DFT results

r²SCAN shifted to the HSE06 gap gives KSrZnF6 in Imma a na(589 nm) of 1.50, an index of refraction along b at a wavelength of 589 nm of 2.52 and a RI at 589 nm (along c) of 2.76.

r²SCAN+U+rVV10 shifted to the HSE06 gap predicts that C3H8MnN2O6 in Pna2_1 has a na(589 nm) of 1.56, an index of refraction along b at a wavelength of 589 nm of 1.58 and a RI at 589 nm (along c) of 1.55.

r²SCAN+rVV10 shifted to the HSE06 gap predicts that Tl3PaPu3S8 in R-3m has an ordinary refractive index at 589 nm of 2.75 and a RI at 589 nm (along c) of 2.46.

r²SCAN shifted to the HSE06 gap gives KIF2 in R-3m an ordinary refractive index at 589 nm of 1.53 and a RI at 589 nm (along c) of 1.80.

r²SCAN+rVV10 shifted to the HSE06 gap predicts that PtSeBr2 in P-1 has a RI at 589 nm (32° from the c axis) of 3.13, a real part of the refractive index at 589 nm with the electric field 50° off the a axis of 3.38 and a real part of the refractive index at 589 nm with the electric field 58° off the a axis of 4.44.

r²SCAN+rVV10 shifted to the HSE06 gap predicts that SrP in P-62m has an ordinary refractive index at 589 nm of 2.76 and a RI at 589 nm (along c) of 3.69.

r²SCAN+rVV10 shifted to the HSE06 gap predicts that Ca2GeSe4 in P2_1 has a RI at 589 nm (4° from the c axis) of 2.63, an index of refraction along b at a wavelength of 589 nm of 2.65 and a RI at 589 nm (almost normal to the bc plane) of 2.69.

r²SCAN+rVV10 shifted to the HSE06 gap predicts that C6H4N6O8Pb3 in C2/c has an index of refraction along b at a wavelength of 589 nm of 1.84, a n(589 nm, E ⊥ ab) of 2.09 and a na(589 nm) of 2.12.

r²SCAN shifted to the HSE06 gap predicts that Ca2PbTeO6 in R3 has an ordinary refractive index at 589 nm of 2.06 and a RI at 589 nm (along c) of 2.03.

r²SCAN+rVV10 shifted to the HSE06 gap gives Ra2AsBr in R-3m an ordinary refractive index at 589 nm of 2.84 and a RI at 589 nm (along c) of 2.66.

r²SCAN shifted to the HSE06 gap gives ZnTeO4 in Pbcn a na(589 nm) of 2.10, an index of refraction along b at a wavelength of 589 nm of 2.06 and a RI at 589 nm (along c) of 2.11.

r²SCAN shifted to the HSE06 gap gives SrS3O9 in P2_1 an index of refraction along b at a wavelength of 589 nm of 1.61, a RI at 589 nm (17° from the c axis) of 1.64 and a real part of the refractive index at 589 nm with the electric field 19° off the a axis of 1.67.

r²SCAN+rVV10 shifted to the HSE06 gap gives C13H32Br2N2O2 in P1 an index of refraction at 40° to the b-axis for a wavelength of 589 nm of 1.62, a real part of the refractive index at 589 nm with the electric field 29° off the a axis of 1.62 and a RI at 589 nm (33° from the c axis) of 1.63.

r²SCAN shifted to the HSE06 gap predicts that Cs2PbF8 in C2/m has an index of refraction along b at a wavelength of 589 nm of 1.34, a refractive index n at 589 nm for polarisation normal to (100) of 1.35 and a RI at 589 nm (along c) of 1.38.

r²SCAN+rVV10 shifted to the HSE06 gap predicts that Li2BaTcCl8 in P-1 has a RI at 589 nm (57° from the c axis) of 1.89, an index of refraction at 36° to the b-axis for a wavelength of 589 nm of 1.96 and a real part of the refractive index at 589 nm with the electric field 22° off the a axis of 1.99.

r²SCAN+rVV10 shifted to the HSE06 gap gives K3Ca2UTe6 in C2/m an index of refraction along b at a wavelength of 589 nm of 2.34, a RI at 589 nm (49° from the c axis) of 2.44 and a real part of the refractive index at 589 nm with the electric field 31° off the a axis of 2.67.

r²SCAN+rVV10 shifted to the HSE06 gap predicts that KNaVSe3 in C2/c has a refractive index n at 589 nm for polarisation normal to (100) of 2.56, a RI at 589 nm (along c) of 3.10 and an index of refraction along b at a wavelength of 589 nm of 3.13.

r²SCAN shifted to the HSE06 gap gives Tl3ThF7 in Cmcm a na(589 nm) of 1.91, an index of refraction along b at a wavelength of 589 nm of 1.92 and a RI at 589 nm (along c) of 1.96.

r²SCAN+rVV10 shifted to the HSE06 gap predicts that CsKSiSe2S in C2/m has an index of refraction along b at a wavelength of 589 nm of 1.94, a RI at 589 nm (62° from the c axis) of 2.08 and a real part of the refractive index at 589 nm with the electric field 24° off the a axis of 2.11.

r²SCAN shifted to the HSE06 gap gives PbPtCrO6 in P-31c an ordinary refractive index at 589 nm of 3.56 and a RI at 589 nm (along c) of 3.12.

r²SCAN+rVV10 shifted to the HSE06 gap predicts that RbAgI4 in C2/m has an index of refraction along b at a wavelength of 589 nm of 1.95, a RI at 589 nm (41° from the c axis) of 2.02 and a real part of the refractive index at 589 nm with the electric field 33° off the a axis of 5.69.

r²SCAN+U shifted to the HSE06 gap gives Ag4CoF7 in P-1 a RI at 589 nm (44° from the c axis) of 1.89, a real part of the refractive index at 589 nm with the electric field 41° off the a axis of 1.92 and an index of refraction at 21° to the b-axis for a wavelength of 589 nm of 2.29.

r²SCAN shifted to the HSE06 gap predicts that PN2H in P212121 has a na(589 nm) of 1.93, an index of refraction along b at a wavelength of 589 nm of 1.85 and a RI at 589 nm (along c) of 1.86.

r²SCAN+rVV10 shifted to the HSE06 gap gives C9H4N2O4Pb in P2_1/c a n(589 nm, E ⊥ ab) of 1.76, a na(589 nm) of 2.10 and an index of refraction along b at a wavelength of 589 nm of 2.23.